Relaxed structures from a DFT study of Ru at the Σ7 (111) twist grain boundary in fcc Cu

They can include metastable forms and reference structures, such as a clean host or a free molecule. Learned potentials proposed many of the starting structures, and made any amorphous part.

A periodic cell (Cu272Ru), relaxed in r2SCAN with the first 42 atoms held:
273
Lattice="10.0342 5.7932 0 -10.0342 5.7932 0 0.9193 1.8469 27.0566" pbc="T T T"
Cu -2.649 2.04 0.041
Cu -4.966 2.892 0.038
Cu 1.723 2.892 0.038
Cu -0.711 3.716 0.015
Cu 5.978 3.716 0.015
Cu -7.898 6.226 0.034
Cu -1.209 6.226 0.034
Cu 5.481 6.226 0.034
Cu -5.994 7.833 0.041
Cu 0.696 7.833 0.041
Cu -1.621 8.685 0.038
Cu 2.634 9.509 0.015
Cu -0.296 1.278 0.087
Cu -3.052 4.601 0.088
Cu 3.637 4.601 0.088
Cu -5.489 5.315 0.107
Cu 1.201 5.315 0.107
Cu 7.89 5.315 0.107
Cu -3.64 7.071 0.087
Cu 3.049 7.071 0.087
Cu 0.293 10.394 0.088
Cu 1.228 2.668 24.914
Cu -2.705 5.989 24.91
Cu 3.984 5.988 24.91
Cu -4.551 7.746 24.891
Cu 2.138 7.746 24.891
Cu 8.828 7.746 24.891
Cu -2.117 8.461 24.914
Cu 4.572 8.461 24.914
Cu 0.64 11.782 24.91
Cu 3.565 3.552 24.982
Cu -0.69 4.374 24.962
Cu -5.063 5.232 24.956
Cu 1.626 5.232 24.956
Cu -6.964 6.836 24.963
Cu -0.274 6.836 24.963
Cu 6.415 6.836 24.963
Cu 0.22 9.345 24.982
Cu 6.91 9.345 24.982
Cu -4.034 10.167 24.962
Cu 2.655 10.167 24.962
Cu -1.718 11.024 24.956
Cu 2.633 1.786 2.118
Cu 0.25 2.63 2.11
Cu -2.137 3.434 2.109
Cu 4.552 3.434 2.107
Cu -4.52 4.265 2.133
Cu 2.169 4.263 2.134
Cu -6.939 5.096 2.114
Cu -0.251 5.097 2.113
Cu 6.441 5.097 2.115
Cu -9.314 5.942 2.128
Cu -2.626 5.942 2.129
Cu 4.064 5.942 2.131
Cu -5.02 6.75 2.132
Cu 1.669 6.747 2.131
Cu 8.358 6.749 2.133
Cu -0.709 7.58 2.118
Cu 5.979 7.578 2.12
Cu -3.093 8.426 2.11
Cu 3.597 8.424 2.11
Cu 1.208 9.228 2.107
Cu -1.176 10.058 2.135
Cu 1.2 1.514 4.18
Cu -1.186 2.337 4.182
Cu -3.574 3.16 4.184
Cu 3.116 3.16 4.181
Cu -5.966 3.993 4.181
Cu 0.72 3.996 4.178
Cu -1.672 4.819 4.181
Cu 5.021 4.817 4.179
Cu -4.055 5.647 4.187
Cu 2.635 5.644 4.19
Cu 9.324 5.648 4.19
Cu -6.448 6.472 4.181
Cu 0.242 6.472 4.183
Cu 6.932 6.472 4.186
Cu -2.142 7.309 4.178
Cu 4.546 7.307 4.185
Cu -4.53 8.131 4.177
Cu 2.159 8.127 4.175
Cu -0.226 8.955 4.184
Cu -2.622 9.788 4.184
Cu 1.675 10.611 4.178
Cu -0.232 1.233 6.248
Cu 1.674 2.889 6.239
Cu -0.716 3.715 6.245
Cu -3.104 4.539 6.248
Cu 3.589 4.536 6.246
Cu -5.49 5.366 6.243
Cu 1.199 5.368 6.245
Cu -7.882 6.196 6.239
Cu -1.19 6.196 6.24
Cu 5.5 6.194 6.245
Cu -3.574 7.025 6.238
Cu 3.111 7.022 6.244
Cu 0.723 7.849 6.244
Cu 7.411 7.849 6.249
Cu -5.965 7.85 6.24
Cu -1.665 8.68 6.244
Cu 5.02 8.678 6.249
Cu -4.057 9.506 6.246
Cu 2.63 9.502 6.237
Cu 0.245 10.334 6.248
Cu 7.891 5.369 6.25
Cu 0.232 2.612 8.309
Cu -2.153 3.435 8.314
Cu 4.54 3.433 8.311
Cu -4.536 4.257 8.312
Cu 2.15 4.261 8.306
Cu -6.927 5.076 8.292
Cu -0.233 5.093 8.305
Cu 6.457 5.092 8.31
Cu -2.618 5.919 8.299
Cu 4.064 5.912 8.303
Cu 1.678 6.745 8.309
Cu 8.37 6.745 8.315
Cu -4.994 6.751 8.294
Cu -7.412 7.579 8.294
Cu -0.71 7.57 8.306
Cu 5.978 7.57 8.312
Cu -3.098 8.41 8.305
Cu 3.585 8.394 8.306
Cu 1.195 9.222 8.309
Cu -1.186 10.052 8.311
Cu 0.721 11.71 8.306
Cu 1.169 1.517 10.369
Cu -1.203 2.34 10.389
Cu -3.586 3.137 10.389
Cu 3.103 3.171 10.385
Cu 0.721 3.992 10.376
Cu -1.651 4.814 10.363
Cu 5.035 4.821 10.364
Cu -4.027 5.612 10.366
Cu 2.632 5.633 10.364
Ru -6.43 6.466 10.394
Cu 0.259 6.469 10.378
Cu 6.95 6.47 10.383
Cu -2.153 7.3 10.358
Cu 4.534 7.293 10.361
Cu 2.144 8.128 10.386
Cu -4.518 8.151 10.387
Cu -0.247 8.93 10.384
Cu -2.618 9.787 10.379
Cu 4.069 9.751 10.38
Cu 1.664 10.593 10.368
Cu -0.713 11.42 10.368
Cu -3.03 4.497 12.419
Cu 3.649 4.51 12.414
Cu -7.912 6.252 12.434
Cu -1.188 6.253 12.39
Cu 5.502 6.255 12.394
Cu -3.627 6.968 12.407
Cu 3.063 6.973 12.407
Cu 9.739 6.965 12.415
Cu 0.292 10.281 12.417
Cu 1.63 2.888 12.464
Cu -0.685 3.731 12.457
Cu -5.458 5.33 12.493
Cu 1.219 5.342 12.464
Cu 7.902 5.338 12.47
Cu -5.97 7.865 12.507
Cu 0.72 7.851 12.482
Cu 7.407 7.851 12.487
Cu -1.723 8.672 12.461
Cu 4.975 8.673 12.467
Cu -4.037 9.532 12.466
Cu 2.654 9.529 12.461
Cu 0.277 1.628 14.649
Cu 2.629 2.39 14.613
Cu -1.74 3.243 14.593
Cu 0.691 4.067 14.571
Cu -3.665 4.948 14.643
Cu 3.025 4.946 14.642
Cu -5.507 6.577 14.606
Cu 1.181 6.575 14.593
Cu 7.874 6.575 14.597
Cu -3.077 7.426 14.649
Cu 3.611 7.425 14.648
Cu -0.715 8.18 14.6
Cu 5.976 8.181 14.603
Cu -5.087 9.042 14.603
Cu 1.602 9.039 14.594
Cu -2.652 9.861 14.577
Cu 4.036 9.855 14.587
Cu -0.311 10.746 14.642
Cu -1.235 5.665 14.662
Cu 5.458 5.668 14.666
Cu 2.117 11.457 14.696
Cu -0.269 2.988 16.671
Cu 2.118 3.796 16.674
Cu -2.187 4.622 16.695
Cu 4.502 4.625 16.7
Cu -6.457 5.454 16.688
Cu 0.228 5.454 16.672
Cu 6.918 5.453 16.675
Cu -4.08 6.299 16.691
Cu 2.606 6.298 16.686
Cu 9.296 6.298 16.692
Cu -8.377 7.109 16.703
Cu -1.687 7.108 16.694
Cu 5.001 7.11 16.692
Cu -5.996 7.938 16.685
Cu 0.693 7.936 16.68
Cu 7.384 7.939 16.679
Cu -3.614 8.783 16.676
Cu 3.074 8.782 16.676
Cu -1.224 9.586 16.666
Cu 5.468 9.585 16.676
Cu 1.154 10.411 16.707
Cu 1.17 2.706 18.745
Cu -0.738 4.36 18.745
Cu 5.951 4.36 18.748
Cu -5.033 5.186 18.748
Cu 1.653 5.188 18.744
Cu -0.259 6.838 18.747
Cu 6.431 6.839 18.746
Cu -4.561 7.674 18.746
Cu 2.127 7.672 18.745
Cu 8.817 7.675 18.745
Cu -2.173 8.498 18.742
Cu 4.515 8.499 18.744
Cu -1.692 10.978 18.744
Cu -3.13 3.528 18.752
Cu 3.557 3.528 18.75
Cu -2.65 6.013 18.753
Cu 4.039 6.017 18.753
Cu -6.948 6.84 18.755
Cu 0.21 9.318 18.753
Cu 2.606 10.154 18.751
Cu 0.694 11.807 18.756
Cu -1.696 3.257 20.815
Cu 0.698 4.091 20.808
Cu -3.603 4.913 20.818
Cu 3.085 4.914 20.815
Cu -1.218 5.737 20.812
Cu 5.472 5.738 20.813
Cu -5.52 6.572 20.811
Cu 1.168 6.572 20.811
Cu 7.858 6.571 20.809
Cu -3.129 7.398 20.805
Cu 3.56 7.399 20.808
Cu 10.249 7.398 20.807
Cu -7.434 8.225 20.817
Cu -0.745 8.223 20.816
Cu 5.946 8.225 20.813
Cu -5.042 9.05 20.814
Cu 1.648 9.049 20.813
Cu -2.647 9.883 20.809
Cu 4.043 9.884 20.811
Cu -0.261 10.706 20.816
Cu 2.127 11.53 20.817
Cu -0.246 2.996 22.862
Cu 2.135 3.826 22.889
Cu -2.164 4.629 22.887
Cu 4.525 4.629 22.886
Cu 0.216 5.474 22.877
Cu 6.906 5.474 22.877
Cu -4.091 6.304 22.864
Cu 2.597 6.303 22.864
Cu -8.387 7.112 22.869
Cu -1.697 7.111 22.869
Cu 4.993 7.112 22.869
Cu -6.01 7.956 22.883
Cu 0.679 7.956 22.883
Cu 7.369 7.956 22.882
Cu -3.592 8.789 22.863
Cu 3.098 8.789 22.863
Cu -1.21 9.618 22.888
Cu 5.48 9.618 22.889
Cu 1.18 10.421 22.887
Cu 3.562 11.268 22.879
Cu -0.747 12.096 22.865

A periodic cell (Cu272Ru), relaxed in r2SCAN with the first 42 atoms held:
273
Lattice="10.0342 5.7932 0 -10.0342 5.7932 0 0.9193 1.8469 27.0566" pbc="T T T"
Cu -2.649 2.04 0.041
Cu -4.966 2.892 0.038
Cu 1.723 2.892 0.038
Cu -0.711 3.716 0.015
Cu 5.978 3.716 0.015
Cu -7.898 6.226 0.034
Cu -1.209 6.226 0.034
Cu 5.481 6.226 0.034
Cu -5.994 7.833 0.041
Cu 0.696 7.833 0.041
Cu -1.621 8.685 0.038
Cu 2.634 9.509 0.015
Cu -0.296 1.278 0.087
Cu -3.052 4.601 0.088
Cu 3.637 4.601 0.088
Cu -5.489 5.315 0.107
Cu 1.201 5.315 0.107
Cu 7.89 5.315 0.107
Cu -3.64 7.071 0.087
Cu 3.049 7.071 0.087
Cu 0.293 10.394 0.088
Cu 1.228 2.668 24.914
Cu -2.705 5.989 24.91
Cu 3.984 5.988 24.91
Cu -4.551 7.746 24.891
Cu 2.138 7.746 24.891
Cu 8.828 7.746 24.891
Cu -2.117 8.461 24.914
Cu 4.572 8.461 24.914
Cu 0.64 11.782 24.91
Cu 3.565 3.552 24.982
Cu -0.69 4.374 24.962
Cu -5.063 5.232 24.956
Cu 1.626 5.232 24.956
Cu -6.964 6.836 24.963
Cu -0.274 6.836 24.963
Cu 6.415 6.836 24.963
Cu 0.22 9.345 24.982
Cu 6.91 9.345 24.982
Cu -4.034 10.167 24.962
Cu 2.655 10.167 24.962
Cu -1.718 11.024 24.956
Cu 2.633 1.784 2.119
Cu 0.251 2.63 2.112
Cu -2.138 3.433 2.107
Cu 4.551 3.433 2.108
Cu -4.522 4.263 2.134
Cu 2.169 4.263 2.134
Cu -6.939 5.094 2.114
Cu -0.25 5.095 2.114
Cu 6.44 5.095 2.115
Cu -9.315 5.94 2.13
Cu -2.626 5.941 2.13
Cu 4.064 5.94 2.129
Cu -5.022 6.748 2.132
Cu 1.669 6.748 2.133
Cu 8.357 6.748 2.133
Cu -0.712 7.577 2.12
Cu 5.978 7.577 2.119
Cu -3.094 8.423 2.111
Cu 3.596 8.422 2.111
Cu 1.206 9.226 2.108
Cu -1.176 10.057 2.134
Cu 1.199 1.51 4.183
Cu -1.187 2.334 4.18
Cu -3.574 3.157 4.183
Cu 3.115 3.157 4.185
Cu -5.969 3.991 4.182
Cu 0.722 3.992 4.183
Cu -1.671 4.815 4.179
Cu 5.019 4.815 4.179
Cu -4.057 5.644 4.19
Cu 2.633 5.644 4.189
Cu 9.322 5.645 4.19
Cu -6.449 6.468 4.184
Cu 0.241 6.469 4.183
Cu 6.93 6.469 4.185
Cu -2.146 7.305 4.183
Cu 4.545 7.303 4.182
Cu -4.532 8.127 4.18
Cu 2.157 8.128 4.178
Cu -0.231 8.951 4.184
Cu -2.624 9.785 4.182
Cu 1.674 10.609 4.18
Cu -0.236 1.228 6.247
Cu 1.674 2.88 6.245
Cu -0.715 3.71 6.243
Cu -3.103 4.535 6.247
Cu 3.586 4.534 6.246
Cu -5.492 5.363 6.247
Cu 1.198 5.364 6.249
Cu 7.887 5.364 6.247
Cu -7.882 6.192 6.245
Cu -1.192 6.192 6.241
Cu 5.497 6.191 6.244
Cu -3.58 7.021 6.246
Cu 3.108 7.021 6.242
Cu -5.969 7.844 6.246
Cu 0.72 7.845 6.245
Cu 7.41 7.846 6.247
Cu -1.671 8.674 6.247
Cu 5.02 8.674 6.244
Cu -4.06 9.502 6.245
Cu 2.629 9.503 6.243
Cu 0.24 10.329 6.245
Cu 0.234 2.604 8.31
Cu -2.15 3.428 8.312
Cu 4.537 3.425 8.312
Cu 2.15 4.248 8.307
Cu -4.538 4.251 8.308
Cu -6.926 5.086 8.306
Cu -0.236 5.085 8.307
Cu 6.455 5.085 8.308
Cu -2.625 5.912 8.301
Cu 4.061 5.911 8.299
Cu -5.013 6.739 8.31
Cu 1.676 6.74 8.308
Cu 8.364 6.74 8.313
Cu -7.406 7.565 8.311
Cu -0.716 7.563 8.307
Cu 5.974 7.564 8.308
Cu -3.11 8.397 8.311
Cu 3.58 8.397 8.302
Cu 1.191 9.222 8.308
Cu -1.196 10.046 8.307
Cu 0.716 11.704 8.303
Cu 1.181 1.5 10.359
Cu -1.201 2.327 10.388
Cu -3.587 3.133 10.378
Cu 3.099 3.134 10.385
Cu 0.716 3.978 10.374
Cu -1.663 4.806 10.363
Cu 5.026 4.806 10.358
Cu -4.055 5.617 10.358
Cu 2.629 5.611 10.352
Cu -6.435 6.461 10.374
Cu 0.255 6.459 10.373
Cu 6.942 6.461 10.378
Cu -2.16 7.292 10.361
Cu 4.527 7.293 10.351
Cu -4.546 8.119 10.386
Cu 2.141 8.124 10.374
Cu -0.249 8.928 10.375
Cu -2.627 9.772 10.374
Cu 4.062 9.772 10.367
Cu 1.68 10.602 10.358
Cu -0.715 11.409 10.363
Cu -3.046 4.482 12.409
Cu 3.645 4.49 12.409
Cu -5.472 5.336 12.448
Cu -7.884 6.239 12.386
Cu -1.193 6.237 12.386
Cu 5.488 6.246 12.387
Cu -3.628 6.953 12.408
Cu 3.056 6.954 12.378
Cu 9.75 6.95 12.411
Cu 4.974 8.667 12.446
Cu -4.036 9.516 12.45
Cu 2.657 9.514 12.439
Cu 0.3 10.274 12.408
Cu 1.625 2.871 12.458
Cu -0.69 3.719 12.453
Cu 1.214 5.332 12.46
Cu 7.9 5.334 12.46
Cu -5.975 7.843 12.477
Cu 0.711 7.839 12.468
Cu 7.405 7.841 12.48
Cu -1.72 8.665 12.455
Cu 4.055 9.872 14.544
Cu 0.277 1.641 14.645
Cu 2.637 2.384 14.598
Cu -1.735 3.252 14.591
Cu 0.696 4.074 14.571
Cu 3.033 4.943 14.635
Cu -3.641 4.964 14.634
Cu -5.491 6.58 14.582
Cu 1.196 6.58 14.586
Cu 7.878 6.582 14.59
Cu -3.068 7.436 14.641
Cu 3.638 7.407 14.603
Cu -0.711 8.185 14.591
Cu 5.987 8.188 14.592
Cu -5.083 9.039 14.585
Cu 1.593 9.049 14.56
Cu -2.647 9.865 14.567
Cu -0.314 10.758 14.631
Cu -1.216 5.678 14.665
Cu 5.473 5.662 14.658
Cu 2.125 11.466 14.666
Cu -0.264 2.996 16.671
Cu 2.123 3.791 16.666
Cu -2.174 4.631 16.694
Cu 4.509 4.627 16.69
Cu -6.449 5.49 16.672
Cu 0.235 5.457 16.674
Cu 6.928 5.457 16.672
Cu -4.076 6.309 16.685
Cu 2.609 6.279 16.682
Cu 9.295 6.31 16.686
Cu -8.375 7.116 16.694
Cu -1.692 7.112 16.691
Cu 5.024 7.102 16.684
Cu 0.671 7.934 16.674
Cu 7.392 7.946 16.677
Cu -5.989 7.951 16.675
Cu -3.612 8.79 16.667
Ru 3.076 8.788 16.655
Cu -1.227 9.591 16.662
Cu 5.496 9.603 16.664
Cu 1.136 10.439 16.692
Cu 1.172 2.71 18.744
Cu 3.56 3.536 18.746
Cu -0.736 4.363 18.748
Cu 5.953 4.365 18.742
Cu -5.033 5.19 18.742
Cu 1.654 5.186 18.745
Cu 4.042 6.018 18.748
Cu -0.264 6.84 18.749
Cu 6.438 6.84 18.746
Cu -6.944 6.852 18.749
Cu -4.559 7.677 18.741
Cu 8.822 7.678 18.745
Cu -2.173 8.503 18.739
Cu 0.214 9.325 18.747
Cu -1.685 10.983 18.741
Cu -3.124 3.531 18.75
Cu -2.651 6.015 18.751
Cu 2.119 7.666 18.759
Cu 4.53 8.499 18.756
Cu 2.605 10.174 18.763
Cu 0.696 11.817 18.755
Cu -1.694 3.259 20.813
Cu 0.699 4.092 20.81
Cu -3.605 4.915 20.813
Cu 3.088 4.918 20.813
Cu -1.218 5.739 20.813
Cu 5.474 5.742 20.809
Cu -5.519 6.574 20.807
Cu 1.167 6.57 20.815
Cu 7.862 6.574 20.808
Cu -3.128 7.4 20.804
Cu 3.562 7.399 20.809
Cu 10.252 7.401 20.807
Cu -7.431 8.23 20.814
Cu -0.742 8.227 20.811
Cu 5.951 8.227 20.819
Cu -5.039 9.054 20.809
Cu 1.649 9.052 20.816
Cu -2.645 9.886 20.806
Cu 4.045 9.887 20.813
Cu -0.257 10.707 20.813
Cu 2.127 11.538 20.819
Cu -0.246 2.996 22.862
Cu 2.136 3.828 22.887
Cu -2.166 4.629 22.885
Cu 4.527 4.63 22.885
Cu 0.215 5.473 22.88
Cu 6.907 5.475 22.874
Cu -4.091 6.305 22.864
Cu 2.598 6.304 22.865
Cu -8.385 7.115 22.871
Cu -1.696 7.114 22.866
Cu 4.994 7.113 22.869
Cu -6.008 7.958 22.88
Cu 0.679 7.957 22.883
Cu 7.372 7.956 22.885
Cu -3.591 8.79 22.86
Cu 3.099 8.79 22.864
Cu -1.209 9.619 22.887
Cu 5.481 9.62 22.89
Cu 1.181 10.423 22.887
Cu 3.563 11.269 22.878
Cu -0.746 12.097 22.862

A slab (Cu272Ru), relaxed in r2SCAN with the first 42 atoms held:
273
Lattice="10.0342 5.7932 0 -10.0342 5.7932 0 0 0 37.83" pbc="T T F"
Cu -1.196 1.985 16.758
Cu 1.238 2.7 16.771
Cu -3.12 3.577 16.845
Cu 3.57 3.576 16.845
Cu -7.377 4.401 16.824
Cu -0.688 4.401 16.824
Cu 6.002 4.401 16.824
Cu -5.055 5.263 16.818
Cu 1.634 5.263 16.818
Cu 8.324 5.262 16.818
Cu -9.389 6.02 16.764
Cu -2.7 6.02 16.764
Cu 3.989 6.02 16.764
Cu -6.956 6.858 16.823
Cu -0.267 6.858 16.823
Cu 6.422 6.858 16.823
Cu -4.541 7.778 16.758
Cu 2.148 7.778 16.758
Cu -2.107 8.493 16.771
Cu 4.583 8.493 16.771
Cu 0.225 9.37 16.845
Cu -6.488 5.548 18.933
Cu 0.201 5.548 18.933
Cu 6.891 5.547 18.933
Cu -1.233 1.346 19.019
Cu -3.642 2.269 18.954
Cu 3.047 2.269 18.954
Cu 0.613 3.101 19.006
Cu -1.733 3.868 18.957
Cu 4.956 3.868 18.957
Cu -4.057 4.72 18.957
Cu 2.633 4.72 18.957
Cu -8.827 6.426 19.011
Cu -2.138 6.426 19.011
Cu 4.552 6.426 19.011
Cu -4.577 7.139 19.019
Cu 2.112 7.139 19.019
Cu -0.297 8.062 18.954
Cu -2.732 8.894 19.006
Cu 3.957 8.894 19.006
Cu 1.612 9.661 18.957
Cu -0.712 10.513 18.957
Cu 0.225 1.652 6.492
Cu -4.085 2.468 6.508
Cu 2.605 2.47 6.495
Cu -1.697 3.294 6.504
Cu 4.981 3.299 6.493
Cu -5.997 4.125 6.509
Cu 0.693 4.125 6.496
Cu -3.606 4.952 6.509
Cu 3.082 4.953 6.495
Cu -7.899 5.788 6.496
Cu -1.215 5.769 6.496
Cu 5.461 5.782 6.496
Cu -5.516 6.607 6.504
Cu 1.175 6.595 6.492
Cu 7.859 6.619 6.501
Cu -3.138 7.428 6.499
Cu 3.559 7.437 6.503
Cu -0.73 8.232 6.461
Cu 1.66 9.087 6.501
Cu -2.684 9.925 6.461
Cu -0.24 10.771 6.462
Cu -0.734 0.568 8.546
Cu 1.648 1.369 8.544
Cu -0.26 3.03 8.546
Cu 2.127 3.848 8.542
Cu 4.513 4.671 8.545
Cu 0.219 5.503 8.546
Cu 6.882 5.519 8.548
Cu 2.611 6.324 8.546
Cu -1.7 7.129 8.545
Cu -6.006 7.982 8.548
Cu 0.715 7.967 8.546
Cu -3.636 8.803 8.545
Ru -1.217 9.642 8.493
Cu 1.198 10.479 8.547
Cu -2.655 2.197 8.553
Cu -4.562 3.847 8.553
Cu -2.174 4.668 8.552
Cu -6.47 5.505 8.552
Cu -4.088 6.325 8.552
Cu 4.989 7.161 8.55
Cu 3.088 8.813 8.552
Cu -1.216 1.922 10.61
Cu 1.172 2.741 10.603
Cu -3.13 3.57 10.615
Cu 3.56 3.569 10.607
Cu -7.424 4.392 10.613
Cu -0.739 4.401 10.609
Cu 5.95 4.396 10.608
Cu -5.04 5.223 10.614
Cu 1.649 5.225 10.605
Cu 8.337 5.235 10.618
Cu -9.34 6.05 10.606
Cu -2.655 6.048 10.611
Cu 4.043 6.048 10.607
Cu -6.958 6.876 10.609
Cu -0.265 6.88 10.608
Cu 6.426 6.885 10.613
Cu -4.572 7.704 10.61
Cu 2.132 7.701 10.609
Cu -2.182 8.529 10.616
Cu 4.519 8.535 10.611
Cu 0.224 9.358 10.619
Cu 0.219 1.64 12.664
Cu -4.084 2.471 12.68
Cu 2.605 2.471 12.675
Cu -1.692 3.296 12.676
Cu 4.997 3.292 12.673
Cu -5.988 4.126 12.676
Cu 0.701 4.127 12.67
Cu -3.602 4.95 12.679
Cu 3.088 4.951 12.674
Cu -7.906 5.773 12.672
Cu -1.215 5.776 12.671
Cu 5.476 5.773 12.671
Cu -5.522 6.608 12.673
Cu 1.17 6.61 12.67
Cu 7.858 6.612 12.677
Cu -3.128 7.431 12.67
Cu 3.566 7.431 12.667
Cu -0.738 8.263 12.677
Cu 1.655 9.085 12.68
Cu -2.644 9.919 12.674
Cu -0.256 10.745 12.677
Cu -0.742 0.544 14.725
Cu 1.656 1.352 14.725
Cu -2.657 2.197 14.748
Cu -0.24 3.026 14.723
Cu 2.143 3.859 14.747
Cu -2.158 4.663 14.745
Cu 4.53 4.661 14.745
Cu -6.469 5.504 14.738
Cu 0.222 5.504 14.737
Cu 6.912 5.504 14.739
Cu -4.09 6.337 14.727
Cu 2.602 6.337 14.722
Cu -1.689 7.145 14.727
Cu 5.002 7.144 14.725
Cu -6.003 7.988 14.744
Cu 0.687 7.988 14.747
Cu -3.585 8.82 14.725
Cu 3.106 8.819 14.727
Cu -1.202 9.652 14.748
Cu 1.186 10.454 14.747
Cu -4.547 3.86 14.75
Cu -3.145 3.611 21.041
Cu 3.544 3.611 21.041
Cu -5.528 4.453 21.032
Cu 1.161 4.453 21.031
Cu -7.916 5.257 21.03
Cu -1.227 5.257 21.03
Cu 5.463 5.257 21.031
Cu -6.029 6.92 21.033
Cu 0.661 6.92 21.034
Cu 7.35 6.92 21.034
Cu 0.2 9.404 21.04
Cu -2.183 10.246 21.031
Cu -0.266 0.296 21.054
Cu 1.63 1.972 21.053
Cu -0.767 2.778 21.053
Cu -3.611 6.09 21.055
Cu 3.078 6.089 21.054
Cu -1.714 7.765 21.052
Cu 4.975 7.765 21.053
Cu -4.111 8.572 21.053
Cu 2.578 8.572 21.053
Cu 0.196 1.677 23.114
Cu -2.196 2.501 23.108
Cu -4.581 3.337 23.108
Cu 2.108 3.337 23.108
Cu -6.968 4.159 23.104
Cu -0.279 4.159 23.103
Cu 6.411 4.159 23.104
Cu -2.666 4.984 23.108
Cu 4.024 4.984 23.108
Cu -5.06 5.817 23.105
Cu 1.63 5.817 23.105
Cu 8.319 5.817 23.105
Cu -7.451 6.64 23.104
Cu -0.762 6.64 23.104
Cu 5.928 6.64 23.105
Cu -3.148 7.47 23.114
Cu 3.541 7.47 23.114
Cu -5.541 8.294 23.107
Cu 1.148 8.295 23.108
Cu -1.237 9.129 23.107
Cu 0.679 10.777 23.108
Cu -1.239 1.397 25.175
Cu -3.629 2.224 25.172
Cu 3.061 2.224 25.172
Cu 0.673 3.053 25.174
Cu -1.715 3.879 25.173
Cu 4.974 3.878 25.172
Cu -4.104 4.709 25.173
Cu 2.585 4.709 25.173
Cu -6.494 5.535 25.171
Cu 0.195 5.535 25.171
Cu 6.885 5.535 25.171
Cu -8.883 6.362 25.174
Cu -2.194 6.362 25.175
Cu 4.496 6.362 25.175
Cu -4.584 7.19 25.175
Cu 2.106 7.19 25.175
Cu -0.284 8.017 25.172
Cu -2.671 8.846 25.175
Cu 4.018 8.846 25.174
Cu 1.63 9.672 25.173
Cu -0.76 10.502 25.172
Cu -0.287 0.29 27.239
Cu 1.624 1.946 27.239
Cu -0.764 2.773 27.24
Cu -3.153 3.601 27.238
Cu 3.536 3.601 27.237
Cu -5.543 4.429 27.238
Cu 1.147 4.429 27.238
Cu -7.932 5.256 27.238
Cu -1.242 5.256 27.238
Cu 5.447 5.256 27.238
Cu -3.631 6.084 27.239
Cu 3.058 6.084 27.24
Cu -6.021 6.911 27.238
Cu 0.668 6.911 27.238
Cu 7.358 6.911 27.238
Cu -1.72 7.739 27.239
Cu 4.969 7.739 27.239
Cu -4.109 8.567 27.239
Cu 2.581 8.567 27.24
Cu 0.191 9.394 27.238
Cu -2.198 10.222 27.238
Cu 0.193 1.664 29.298
Cu -2.197 2.492 29.297
Cu -4.585 3.319 29.297
Cu 2.104 3.319 29.297
Cu -6.974 4.147 29.298
Cu -0.285 4.147 29.298
Cu 6.405 4.147 29.298
Cu -2.674 4.975 29.297
Cu 4.016 4.974 29.297
Cu -5.063 5.802 29.298
Cu 1.626 5.802 29.298
Cu 8.316 5.803 29.298
Cu -7.452 6.629 29.297
Cu -0.763 6.63 29.298
Cu 5.927 6.629 29.298
Cu -3.152 7.457 29.298
Cu 3.538 7.457 29.299
Cu -5.541 8.285 29.297
Cu 1.148 8.285 29.297
Cu -1.241 9.113 29.297
Cu 0.671 10.768 29.298
Cu -1.239 1.387 31.34
Cu -3.628 2.215 31.34
Cu 3.062 2.214 31.339
Cu 0.673 3.042 31.34
Cu -1.716 3.87 31.34
Cu 4.973 3.87 31.34
Cu -4.105 4.697 31.34
Cu 2.584 4.697 31.339
Cu -6.495 5.525 31.34
Cu 0.195 5.525 31.34
Cu 6.884 5.525 31.34
Cu -8.884 6.353 31.34
Cu -2.194 6.353 31.34
Cu 4.495 6.353 31.34
Cu -4.584 7.18 31.34
Cu 2.106 7.18 31.34
Cu -0.283 8.008 31.34
Cu -2.672 8.836 31.34
Cu 4.017 8.836 31.34
Cu 1.628 9.663 31.34
Cu -0.761 10.491 31.34
